First-principles data

r²SCAN gives a Ni5Pt6Mo(001) slab (Immm, #71) (5.7 Å thick) (remark: doubtful) a work function Φ of 5.1 eV.

PET-OMat-S (machine-learned potential) predicts that Fe2CaSi2 (Fmmm, #69) has a bulk modulus B_0 of 96 GPa.

M06-2X gives ZrMgN2 (R-3m, #166) a calculated band gap of 4.8 eV.

HSE predicts that PtFeNb14 (P4/mmm, #123) has an electronic DOS in a window of about ±0.4 eV centered on the Fermi energy of 0.674 states/eV per atom.

EAM (force field) predicts that an Au3Pt(100) slab (I4/mmm, #139) (4.1 Å thick) has a surface energy of 0.6 J/m².

GGA-PBEsol gives the (001) surface of CrIr2 (Cmcm) (4.2 Å film) a surface energy of 2.8 J/m².

r²SCAN predicts that a CoRu7(11-20) slab (P-6m2, #187) (5.4 Å thick) (remark: doubtful) has a magnetization M of 0.4 Bohr magnetons per atom.

HLE16 gives TaY3O7 (Cmcm, #63) a calculated largest E_g near the Fermi energy of 3.347 eV and a calculated E_gap (HOMO-LUMO) of 3.347 eV.

HSE predicts that Pb_Sc in AlGa2ScN4 (Pm, #6) (site fraction 1/4) has a calculated largest E_g near the Fermi energy of 1.798 eV, a calculated E_gap (HOMO-LUMO) of 0.791 eV, a total magnetic moment per cell of 0.988 μB and a maximum local spin moment of 0.210 μB.

r2SCAN+rVV10 gives a thortveitite-type Co2As2O7(110) slab (9.9 Å thick) a magnetization M of 0.5 Bohr magnetons per atom.

PBEsol+DMFT predicts that MnFe2GeN (I4/mcm, #140) has a highest long-lived on-site d-electron moment in the paramagnetic (PM) phase of 1.404 μB, a largest instantaneous d-shell magnetic moment of 2.386 μB and a ratio of the quasiparticle effective mass to the band mass of 2.358.

LDA gives Ac4O4Br3Cl (I4mm, #107) an electron effective mass of 0.51 mₑ.

GGA-PBEsol predicts that Sc5Ag4Zn (P4/mmm) has a lowest zone-center optical phonon frequency (negative if imaginary) of 55.00 cm^-1.

GGA-PBEsol gives a neutral In-on-Ga antisite in YIrInGa4 (P4/mmm) (28-atom cell) an electronic DOS in a window of about ±0.4 eV centered on the Fermi energy of 0.301 states/eV per atom.

HSE predicts that an InBi2SbTe6(010) slab (Imm2, #44) (6.3 Å thick) (remark: doubtful: it includes the strain energy of another functional's geometry) has a surface energy of 0.1 J/m².

GGA-PBEsol gives AuCs2H5 (I4mm, #107) an electron effective mass of 0.75 mₑ.

HSE gives Ni2BaGe (P63/mmc, #194) a calculated band gap of 0.0 eV.

r²SCAN gives He_i⁰ in Sn2Au9Ca3 (C2/m, #12) (28-atom supercell) a maximum host-atom displacement of 0.723 angstrom.

GGA-PBEsol predicts that NbTiO4 (Pmma, #51) (remark: doubtful) has a lowest zone-center optical phonon frequency (negative if imaginary) of 26.88 cm^-1.

r²SCAN predicts that Ga_i⁰ in GaCrInF6 (C2, #5) (27-atom supercell) has a total magnetic moment per cell of 11 μB and a maximum local spin moment of 3.259 μB.

HSE gives an AuSrP(100) slab (I-4m2, #119) (4.3 Å thick) (remark: doubtful: it includes the strain energy of another functional's geometry) a surface energy of 0.9 J/m².

HISS gives the (10-10) surface of K5LiSb2 (R-3m) (8.6 Å film) a calculated band gap of 0.0 eV.

r2SCAN+D3(BJ) predicts that Zr4N4AtI3 (Fmm2, #42) has an electron effective mass of 0.44 mₑ.

GGA-PBEsol gives the (001) surface of Ti2As (Pnma) (4.1 Å film) an electronic DOS in a window of about ±0.2 eV centered on the Fermi energy of 1.461 states/eV per atom.